Simulation summary

HSE06 hybrid DFT run on As vacancy with 2 added F near the interface of Al₂O₃ on Ga-terminated GaAs(001), 1.7 Å into GaAs from interface 1 (cation-terminated top (001) face of GaAs, in contact with Al₂O₃) (remark: one site in one model; the defect moves or rebonds away from this site; includes a wider rearrangement of the stack; a lower state of another sort isn't counted; not checked against measurements) finished: binding energy (positive if bound) relative to 2 separate atoms of interstitial F 8.4 Å into the GaAs (Fermi level at the VBM of GaAs) = 4.68 eV, binding energy (positive if bound) relative to 2 separate atoms of interstitial F 8.4 Å into the GaAs (Fermi level at mid-gap of GaAs) = 4.12 eV